First-principles data

* InMnF3 (space group Ama2), (100) surface, 8.1 Å film: hybrid DFT (HSE06) (remark: not the ground state) surface energy 0.18 J/m2
* (001) Al2 Cu4 Zr3 surface (space group C2/m, No. 12), slab thickness = 14.1 Å: DFT (LDA) (remark: doubtful: it includes the strain energy of another functional's geometry) surface energy 1.74 J/m2
* Fe6SiGe2 (space group P-62m), (10-10) surface, 22.3 Å film: BEEF-vdW (remark: doubtful: it includes the strain energy of another functional's geometry) surface energy 1.68 J/m2
* (110) Mg1 Rh1 Ru1 Zr1 surface (space group F$\bar{4}$3m, No. 216), slab thickness = 8.9 Å: DFT-PBEsol surface energy 2.06 J/m2
* BaScTe3 (space group C2/m), (001) surface, 8.1 Å film: PET-OMAD-S+D3(BJ) (machine-learned potential) surface energy 0.67 J/m2
* hcp Sn (space group P63/mmc), (0001) surface, 10.7 Å film: DFT (r2SCAN) surface energy 0.30 J/m2; vs measured: Sn (I41/amd): mean surface energy 0.685 J/m² (solid-vapour, at the melting point)
* PdNi2Ge2 (space group Pm), (010) surface, 5.5 Å film: r2SCAN+rVV10 surface energy 1.75 J/m2
* YIrPtSi2 (space group P4/nmm), (100) surface, 6.1 Å film: r2SCAN+D3(BJ)-ATM (remark: doubtful: it includes the strain energy of another functional's geometry) surface energy 2.12 J/m2